Simulation summary

According to r2SCAN+rVV10, rhombohedral CaGe3Br8 in #166 has a hole mass (in the ab plane) of 1.1 m_e and a hole mass (along c) of 1.4 m_e.
According to r²SCAN, monoclinic Ca2(SO4)2·H2O in #5 has a hole mass (at 16° from a) of 24 m_e, a hole mass (along b) of 29 m_e and a hole mass (at 16° from the normal to the ab plane) of 33 m_e.
At the r2SCAN+rVV10 level, orthorhombic Cd3MgRbSb3 in #25 shows a hole mass (along b) of 0.61 m_e, a hole mass (along c) of 0.77 m_e and a hole mass (along a) of 1.0 m_e.
According to r²SCAN, tetragonal K2SeBr2F4 in #139 has a hole mass (in the ab plane) of 19 m_e and a hole mass (along c) of 0.23 m_e.
According to r2SCAN+rVV10, triclinic C16H10Cl4O6Zn in #2 has a hole mass (along a) of 4.0 m_e.
At the r2SCAN+rVV10 level, orthorhombic SrLiCs2Br5 in #36 shows a hole mass (along a) of 3.7 m_e and a hole mass (along c) of 11 m_e.
According to r2SCAN+rVV10, tetragonal PuLaO2I2 in #99 has a hole mass (along c) of 35 m_e.
According to r2SCAN+rVV10, Ra3SrS4 in Cmmm has a hole mass (along b) of 0.92 m_e, a hole mass (along a) of 1.1 m_e and a hole mass (along c) of 1.1 m_e.
At the r2SCAN+rVV10 level, monoclinic C16H12O2S2 in #14 shows a hole mass (at 4° from a) of 5.1 m_e, a hole mass (along b) of 6.0 m_e and a hole mass (at 4° from the normal to the ab plane) of 8.4 m_e.
According to r2SCAN+rVV10, triclinic C5H10N2O8Zn in #2 has a hole mass (at 28° from the normal to the bc plane) of 11 m_e, a hole mass (at 12° from [111]) of 17 m_e and a hole mass (at 12° from [01−1]) of 50 m_e.
At the r2SCAN+rVV10 level, orthorhombic Ga3Na2Sb3 in #62 shows a hole mass (along a) of 0.21 m_e, a hole mass (along c) of 0.29 m_e and a hole mass (along b) of 0.70 m_e.
At the r2SCAN+rVV10 level, monoclinic C2H6Ag2N12 in #15 shows a hole mass (at 20° from c) of 1.3 m_e, a hole mass (at 20° from the normal to the bc plane) of 2.1 m_e and a hole mass (along b) of 3.1 m_e.